## gaseous CdMe, name: methylcadmium
G0W0@ωB97X-D3(BJ)//ωB97X-D3(BJ) results
remark: not checked against measurements
ionization energy of occupied level 7, counted from the highest, degenerate levels grouped: 21.6 eV

## gaseous ReO3, name: rhenium trioxide
G0W0@ωB97X-D3(BJ)//ωB97X-D3(BJ) results
remark: not checked against measurements
ionization energy of occupied level 7, counted from the highest, degenerate levels grouped: 15.3 eV
ionization energy of occupied level 8, counted from the highest, degenerate levels grouped: 16.2 eV
ionization energy of occupied level 9, counted from the highest, degenerate levels grouped: 29.5 eV
ionization energy of occupied level 10, counted from the highest, degenerate levels grouped: 30.3 eV

## gaseous TiCl4(SMe2), name: tetrachloro(dimethyl sulfide)titanium
G0W0@ωB97X-D3(BJ)//ωB97X-D3(BJ) results
remark: not checked against measurements
ionization energy of occupied level 7, counted from the highest, degenerate levels grouped: 13.0 eV
ionization energy of occupied level 8, counted from the highest, degenerate levels grouped: 13.7 eV
ionization energy of occupied level 9, counted from the highest, degenerate levels grouped: 13.8 eV
ionization energy of occupied level 10, counted from the highest, degenerate levels grouped: 15.2 eV
ionization energy of occupied level 11, counted from the highest, degenerate levels grouped: 15.6 eV
ionization energy of occupied level 12, counted from the highest, degenerate levels grouped: 16.2 eV

## gaseous GeH(NH2)2, name: diamidohydridogermanium
G0W0@ωB97X-D3(BJ)//ωB97X-D3(BJ) results
remark: not checked against measurements
ionization energy of occupied level 7, counted from the highest, degenerate levels grouped: 12.8 eV
ionization energy of occupied level 8, counted from the highest, degenerate levels grouped: 13.4 eV
ionization energy of occupied level 9, counted from the highest, degenerate levels grouped: 16.3 eV
ionization energy of occupied level 10, counted from the highest, degenerate levels grouped: 16.7 eV
ionization energy of occupied level 11, counted from the highest, degenerate levels grouped: 17.6 eV
ionization energy of occupied level 12, counted from the highest, degenerate levels grouped: 26.2 eV

## gaseous S(OH)(OiPr), name: hydroxo(isopropoxo)sulfur
G0W0@ωB97X-D3(BJ)//ωB97X-D3(BJ) results
ionization energy of occupied level 7, counted from the highest, degenerate levels grouped: 14.1 eV
ionization energy of occupied level 8, counted from the highest, degenerate levels grouped: 14.3 eV
ionization energy of occupied level 9, counted from the highest, degenerate levels grouped: 14.5 eV
ionization energy of occupied level 10, counted from the highest, degenerate levels grouped: 15.6 eV
ionization energy of occupied level 11, counted from the highest, degenerate levels grouped: 15.8 eV
ionization energy of occupied level 12, counted from the highest, degenerate levels grouped: 16.4 eV

## gaseous BMe2(NMe3), name: dimethyl(trimethylamine)boron
G0W0@ωB97X-D3(BJ)//ωB97X-D3(BJ) results
remark: not checked against measurements
ionization energy of occupied level 7, counted from the highest, degenerate levels grouped: 13.3 eV
ionization energy of occupied level 8, counted from the highest, degenerate levels grouped: 13.8 eV
ionization energy of occupied level 9, counted from the highest, degenerate levels grouped: 14.1 eV
ionization energy of occupied level 10, counted from the highest, degenerate levels grouped: 14.3 eV
ionization energy of occupied level 11, counted from the highest, degenerate levels grouped: 15.1 eV
ionization energy of occupied level 12, counted from the highest, degenerate levels grouped: 16.9 eV

## gaseous Zr(OMe)4(OH2), name: aquatetramethoxozirconium
G0W0@ωB97X-D3(BJ)//ωB97X-D3(BJ) results
remark: not checked against measurements
ionization energy of occupied level 7, counted from the highest, degenerate levels grouped: 15.0 eV
ionization energy of occupied level 8, counted from the highest, degenerate levels grouped: 15.0 eV
ionization energy of occupied level 9, counted from the highest, degenerate levels grouped: 15.1 eV
ionization energy of occupied level 10, counted from the highest, degenerate levels grouped: 15.3 eV
ionization energy of occupied level 11, counted from the highest, degenerate levels grouped: 15.4 eV
ionization energy of occupied level 12, counted from the highest, degenerate levels grouped: 15.6 eV

## gaseous SiH2Cl, name: chlorosilyl radical
G0W0@ωB97X-D3(BJ)//ωB97X-D3(BJ) results
remark: not checked against measurements
ionization energy of occupied level 7, counted from the highest, degenerate levels grouped: 17.6 eV
ionization energy of occupied level 8, counted from the highest, degenerate levels grouped: 18.2 eV
ionization energy of occupied level 9, counted from the highest, degenerate levels grouped: 25.6 eV